BaP2Si (space group C2/c, no. 15)
functional: r2SCAN
magnetic moment per atom: 0.0 μB/atom

Zn2Mn2Nb2O9 (space group P-3c1)
functional: HSE06
calculated direct gap Eg^dir: 3.25 eV

CsCuLu2Se4 (space group Cmcm, no. 63)
functional: HSE06
calculated band gap: 1.9 eV

Cl2Fe2O4Sr3 (space group I4/mmm, no. 139)
functional: r2SCAN
cell volume per atom: 17 Å³/atom

Ta5Rh (space group C2/m), (001) surface
functional: r2SCAN
remark: on the Ta side of (001), next to Ta
activation barrier Ea for H2O(ads) dissociation calculated with the r2SCAN functional: 0.27 eV
r2SCAN energy of H2O fragments coadsorbed on neighboring sites: -2.86 eV
r2SCAN saddle-point energy for H2O dissociation: -0.76 eV

CoFe2Li3O6 (space group C2/m, no. 12)
functional: r2SCAN
G: 79 GPa
Young's modulus of elasticity: 199 GPa

Ga11NO15 (space group P1, no. 1)
functional: r2SCAN
magnetic moment per atom: 0.0 μB/atom

HfMo4O48P8Zr7 (space group P1, no. 1)
functional: HSE06
calculated direct gap Eg^dir: 4.85 eV
calculated Eg (with SOC): 4.84 eV
volumetric mass density: 3.43 g cm⁻³
energy relative to competing phases: 0 meV per atom

Zn8Ti7SnN16 (space group P1)
functional: r2SCANh
cell volume per atom: 12 Å³/atom

NiCrO4 (space group Cmcm), (112) surface
functional: r2SCAN
surface energy: 0.6 J m⁻²

Al2BeN4Si (space group Pmn2_1, no. 31)
functional: r2SCAN
cell volume per atom: 9 Å³/atom

sillenite Bi12GeO20, interstitial Li atom (Li_i)
functional: r2SCAN, against HSE06's band edges
donor ionisation energy (EC − ED): 0.16 eV
deepest defect energy level (above the VBM or below the CBM, whichever is closer): 0.16 eV

AlBaPt2 (space group Pmmn, no. 59)
functional: r2SCAN
G: 25 GPa
Young's modulus of elasticity: 67 GPa

LuAlO3 (LuAP) (space group Pnma, no. 62), compare: mixture
functional: PBEsol against the same mixture relaxed again
PBEsol energy relative to the mixture of competing phases: -9 meV per atom

Ba7Mo4N16Sr5 (space group P2_1, no. 4), Hf on the Mo site (Hf_Mo)
functional: r2SCAN, against HSE06's band edges
donor ionisation energy (EC − ED): 1.94 eV
acceptor ionisation energy (EA − EV): 1.13 eV
deepest defect energy level (above the VBM or below the CBM, whichever is closer): 1.26 eV

Hg11Mg4NiS16 (space group Fmm2, no. 42)
functional: r2SCAN+rVV10
cell volume per atom: 24 Å³/atom

Bi2Pd3Sr(100) surface (space group C2/m, no. 12)
functional: r2SCAN
WF: 4.0 eV

epsilon1-copper germanide(001) surface
functional: the study of adsorption in HSE06 (starting from r2SCAN's structures)
S adsorption energy (HSE06): -0.54 eV

AgF4Hg (space group I4/mcm, no. 140)
functional: HSE06
calculated band gap: 2.6 eV

InPd2Sr(11-24) surface (space group P6_3/mmc, no. 194)
functional: r2SCAN
surface energy: 0.9 J m⁻²

AgCu4Tm (space group F-43m, no. 216)
functional: r2SCAN
formation enthalpy: -0.3 eV/atom

Cu2NiO5Si (space group C2/m, no. 12), element: Cu
functional: PBEsol+U+V
mean Hubbard parameter U from linear-response calculations: 9.19 eV
mean extended Hubbard parameter V for metal–ligand pairs (linear response): 0.99 eV
PBEsol+U+V d-orbital weight at the VBM: 15 %

Pt5SiTl (space group P4/mmm, no. 123)
functional: r2SCAN
G: 61 GPa
Young's modulus of elasticity: 166 GPa

CuGaInLiTe4(110) surface (space group I-4, no. 82)
functional: r2SCAN+rVV10
surface energy: 0.5 J m⁻²

CuInSe4Zn2 (space group I-42m, no. 121)
functional: DD-RSH-CAM with spin-orbit coupling
calculated band gap: 2.0 eV

PdPtTe3 (space group R-3m)
functional: r2SCAN+rVV10
formation enthalpy: -0.4 eV/atom

Ir2Ru(01-11) surface (space group P-3m1, no. 164)
functional: r2SCAN
surface energy: 2.6 J m⁻²

CuGaTe4Zn2 (space group I-42m, no. 121)
functional: DD-r2SCANH with spin-orbit coupling
calculated band gap: 1.5 eV

C2TaTi2 (space group C2/c, no. 15), ion: H, by: interstitial, directions: 1
functional: a learned potential (on structures that it relaxed and DFT didn't)
ML-potential diffusion barrier for interstitial hydrogen along the most favourable path: 0.81 eV

BFe8Ga7O48Te8(01-11) surface (space group P3, no. 143)
functional: r2SCAN
remark: may be polar
surface energy: 1.1 J m⁻²

HfN3Nb(100) surface (space group Pnma, no. 62)
functional: r2SCAN
IP: 5.7 eV

CaInNd (space group P6_3/mmc, no. 194)
functional: r2SCAN
average vacancy-set energy: 1.75 eV